DFT results

Compound & Symmetry & Case & Method & Remark & Result \\
\hline
anatase O₂Ti & - & substitutional Al on the Ti site (Al_Ti) & r2SCAN & this charge state isn't settled & Al site-projected magnetic moment inside the PAW augmentation sphere, defect charge +2 0.00 Bohr magnetons \\
monoclinic HfO₂ & - & interstitial Rh (Rhᵢ), net magnetization 1 μB (q = 0), 0 μB (q = -1) & HISS & one charge is never the lowest (negative U); this method missed its lab check & acceptor ionization energy (0/-1) 4.96 eV; (0/-1) thermodynamic transition level below the conduction band edge 1.61 eV \\
a-Si:H with C_H = 10 at.% (simulation cell: H₁₂Si₁₀₈) & - & reaction Si-Si + HF → Si-F + H-Si of one molecule with one Si-Si bond, one typical bond, r = 2.36 Å, CN = 4 for the attacked Si and 4 for the leaving Si, all neighbors Si, leaving-atom angles to the bond 88°/102°/111° & r²SCAN on r²SCAN+rVV10 geometries & the same calculation in r2SCAN+rVV10 missed its lab check on reaction energies; a learned potential made the glass; other bonds change too; some cells of the glass have a lower form & overall reaction energy from the free gas molecule and guest-free glass to the product (negative if downhill) 0.26 eV \\
alpha-Al2O3 & R-3c & As on Al's site, charge -3, spin 1/2, about C1 symmetry, nucleus: O with 3 Al at 1.77 to 1.91 Å and 1 As at 2.01 Å, 2.01 Å from the atom with the most spin & r²SCAN on HSE06 geometries & this charge is never the stable one; in a test radical the isotropic part was over 25% off the all-electron value & a_iso(¹⁷O) -30.4 MHz; anisotropic part b of the ¹⁷O hyperfine interaction (A∥ = a_iso + 2b) -8.15 MHz \\
non-crystalline InGaZnO₄ formed by cooling at 3 kelvin per picosecond & - & In atom (bonded to 5 O at 2.11 to 2.18 Å), quenched structure 3, no defects & r²SCAN with semicore states & such values missed their lab check, which had only other elements; a learned potential made the glass & C_Q (e²qQ/h) of ¹¹⁵In 124 MHz \\
decomposition of adsorbed SiH₂CH₃ to adsorbed CH₃ and adsorbed SiH₂ on the W(110) surface & - & - & optB88-vdW//rev-vdW-DF2 & the same calculation in rev-vdW-DF2 missed its lab check & activation barrier relative to the adsorbed reactant 1.05 eV \\
Ti(CH₃)Br₃(ads) → TiBr₃(ads) + CH₃(ads) on Al₃Ti(110) with Al termination & - & - & optB88-vdW//rev-vdW-DF2 & this method puts whole depositions too far uphill; the program warned about an electronic state & reaction energy relative to isolated adsorbed species, without coadsorbate interactions 0.23 eV \\
β-N₄Si₃ & - & substitutional Hg on the Si site (Hg_Si), net magnetization 1 μB (q = -3), 0 μB (q = -4) & HSE06 & it has rearranged away from the named sites; one charge is never the lowest (negative U); an unsure charge correction; such values missed their lab check & structural relaxation energy of the q = -3 state from the atomic positions of the q = -4 state 0.96 eV; Huang–Rhys factor S for relaxation in charge state -3 from the geometry of charge state -4 41; effective mode energy in charge state -3, one-dimensional -3/-4 configuration coordinate 19 meV; structural relaxation energy of the q = -4 state from the atomic positions of the q = -3 state 0.99 eV; Huang–Rhys factor S for relaxation in charge state -4 from the geometry of charge state -3 42; effective mode energy in charge state -4, one-dimensional -3/-4 configuration coordinate 19 meV \\
2L In₂S₃ (α-In₂Se₃ type, fourfold sides outward, AbBcA BaCcB) & - & bottom-up stacking notation, uppercase anions, clamped-ion calculation with symmetric dual-gate doping and 300 K carriers & rev-vdW-DF2 & not checked against measurements; rough if the carriers fill a light pocket & Fermi energy minus valence-band-edge energy at a sheet hole density of 3×10¹³ cm⁻² 38 meV; Fermi energy minus valence-band-edge energy at a sheet hole density of 1×10¹³ cm⁻² 68 meV; Fermi energy minus valence-band-edge energy at a sheet hole density of 0.3×10¹³ cm⁻² 100 meV; EF relative to the CBM (ns = 0.3×10¹³ cm⁻²) 34 meV; EF relative to the CBM (ns = 1×10¹³ cm⁻²) 102 meV; EF relative to the CBM (ns = 3×10¹³ cm⁻²) 282 meV \\
Na₂Si₂O₅ in the amorphous state & - & reaction Si-O + H2O → Si-OH + H-O of one molecule with one Si-O bond, attack on Si in one SiO4 unit, breaking a representative 1.56 Å bond to O with 1 Si and 3 Na neighbors at 112°, 113° and 144° to that bond & r²SCAN+rVV10 & this method missed its lab check on reaction energies; a learned potential made the glass; other bonds change too; the search is unsure in glasses with a metal; the attacked bond doesn't fully break; includes a lasting rearrangement of the glass & overall reaction energy from the free gas molecule and guest-free glass to the product (negative if downhill) 0.04 eV \\
gas-phase ion-pair formation e⁻ + HfCl4(NMe3) → HfCl4⁻ + NMe3⁺ + e⁻ & - & - & r²SCAN-D4//ωB97X-D3(BJ) & not checked against measurements & thermochemical threshold at 0 K 7.33 eV \\
gaseous W(CO)3(PH3) & - & name: tricarbonyl(phosphine)tungsten & ωB97M-V without VV10//ωB97X-D3(BJ) & not checked against measurements & isotropic static electronic polarizability 18.7 Å3 \\